When Na2CsBO3 in Pmmn is calculated with r2SCAN, the highest polar LO phonon frequency is 1301 cm^-1. When C6H12FeN8O8 in P-1 is calculated with r²SCAN and r²SCAN+rVV10, the highest polar LO phonon frequency is 3645 cm^-1.